Calculated properties

* tetragonal Hf<sub>0.5</sub>Zr<sub>0.5</sub>O<sub>2</sub>:Si (P42/nmc, Si at 6.25% of cations), in-plane lattice fixed to the polar phase's (001) plane at +2% biaxial strain, most stable orientation of this phase, one Hf<sub>15</sub>Zr<sub>15</sub>Si<sub>2</sub>O<sub>64</sub> special quasirandom structure: DFT (r2SCAN) (remark: the same calculation in r2SCAN+rVV10 missed its lab check; the tetragonal cell is distorted, and is tetragonal only on average) E − E(monoclinic film) 44.5 meV per formula unit
* tetragonal ZrO<sub>2</sub>:Si (P42/nmc, Si at 6.25% of cations), in-plane lattice fixed to the polar phase's (111) plane at +3% biaxial strain, most stable orientation of this phase, one Zr<sub>30</sub>Si<sub>2</sub>O<sub>64</sub> special quasirandom structure: DFT (PBEsol) (remark: the same calculation in r2SCAN+rVV10 missed its lab check; the tetragonal cell is distorted, and is tetragonal only on average) E − E(monoclinic film) -21.1 meV per formula unit
* antipolar orthorhombic Pbca HfO<sub>2</sub> with an aluminum cation fraction of 6.25% and a compensating oxygen-vacancy concentration of 1.56% of O sites, in-plane lattice fixed to the polar phase's (001) plane at +3% biaxial strain, most stable orientation of this phase, one Hf<sub>30</sub>Al<sub>2</sub>O<sub>63</sub> special quasirandom structure: DFT (r2SCAN) (remark: not checked against measurements) E − E(monoclinic film) 127.0 meV per formula unit